Calculated properties

## orthorhombic Pt$_{4}$AgTiCu$_{4}$ (space group Pmmm, No. 47), -4.5% biaxial strain in the (100) plane
EAM (force field) results
remark: doubtful: it relaxed to a cell whose proportions differ from the given one's by over 8%
volume: 13.3 Å³/atom

## AgHgInS3 (space group Cm)
r2SCAN results
average distance from the Hg site to its 4 nearest neighbors: 2.573 Å

## hexagonal MgTi$_{5}$ (space group P$\bar{6}$m2, No. 187), at 10 GPa
r2SCAN results
remark: without LO-TO splitting
maximum zone-center phonon frequency (no LO-TO splitting): 322 cm-1

## AuTi3N (space group Pm-3m)
r2SCAN+SOC results
average DOS within approximately ±0.2 eV of the Fermi level: 0.722 states/eV per atom
largest atomic spin magnetic moment: 0.302 μB
maximum on-site orbital magnetic moment (absolute value): 0.012 μB